{"formula": "L12 CrPt3", "case": "Zr at the Pt position, 1 in 24", "xc": "HISS", "DOS near EF (about ±0.4 eV) [states/eV per atom]": 0.404, "spin polarization around the Fermi energy [%]": 4.65, "largest local magnetic moment (spin contribution) [μ_B]": 3.499}
{"formula": "Hf4S (hafnium sulfide)", "sg": "P2/c, No. 13", "case": "(001) face, 8.6 Å film", "xc": "DFT-LDA", "WF [eV]": 3.50}
{"formula": "BaBiLiSSe2", "sg": "Cmcm, No. 63", "xc": "PET-OMAD-S+D3(BJ) (machine-learned potential)", "volume [A^3/atom]": 24.3}
{"formula": "Mn4AlC2As", "sg": "P-6m2", "case": "(11-20) surface, 5.8 Å film", "xc": "HSE", "net spin moment [μB/atom]": 1.45}
{"formula": "BeZn3Te4 (beryllium zinc telluride)", "sg": "I-42m, No. 121", "case": "(100) face, 11.9 Å film", "xc": "HSE", "computed smallest direct gap [eV]": 1.825}
{"formula": "SrMg8Zn4", "sg": "C2/m", "case": "neutral Zn vacancy, 26-atom cell, from the pure elements", "xc": "r²SCAN", "E_form [eV]": 1.13}
{"formula": "intermetallic Y3Cu2Zn4", "case": "(001) film, about 8 Å thick (on the ordered crystal's own axes)", "xc": "HSE12s", "WF [eV]": 3.56}
{"formula": "intermetallic Sc2HfIn", "sg": "P4/mmm, No. 123", "xc": "r²SCAN", "cell length a [Å]": 3.292, "unit cell dimension c [Å]": 8.410, "ρ [g/cm3]": 6.983, "mean NN distance [Å]": 3.121, "minimum atomic pair distance r_min [Å]": 3.106}
{"formula": "AuZnGe (gold zinc germanide)", "sg": "F-43m, No. 216", "case": "(110) face, 4.3 Å film", "xc": "GGA-PBEsol", "remark": "doubtful", "DOS near EF (about ±0.2 eV) [states/eV per atom]": 0.398}
{"formula": "B4CO4", "sg": "I-4, No. 82", "xc": "r2SCAN+D4", "effective mass of electrons [m_e]": 0.54}
{"formula": "intermetallic LaAuGa2Al4", "sg": "P4/mmm, No. 123", "xc": "MACE-MPA-0 (machine-learned potential)", "c44 [GPa]": 57.58, "Voigt-Reuss-Hill Poisson ratio ν_VRH": 0.282}
{"formula": "wurtzite InN", "sg": "P63mc", "xc": "HSE", "computed smallest direct gap [eV]": 0.696, "expt.": "band gap 0.7 eV (approximate)"}
{"formula": "intermetallic SrZn2", "sg": "P6/mmm, No. 191", "case": "In at the Zn position, 1 in 24", "xc": "r2SCAN+rVV10", "substitutional energy [eV]": -0.45}
{"formula": "NbRhNi", "sg": "Amm2", "xc": "MS0", "DOS near EF (about ±0.2 eV) [states/eV per atom]": 0.574}
{"formula": "intermetallic Au7AgIn6Sn2", "sg": "Pmm2, No. 25", "case": "neutral Au-on-In antisite defect (site 4 of 4), 32-atom cell", "xc": "GGA-PBEsol", "DOS near EF (about ±0.4 eV) [states/eV per atom]": 0.332}
{"formula": "W2MoReS8 (tungsten molybdenum rhenium sulfide)", "sg": "Imm2, No. 44", "case": "neutral Mo-on-W antisite defect, 24-atom cell", "xc": "rVV10", "DOS near EF (about ±0.4 eV) [states/eV per atom]": 0.266}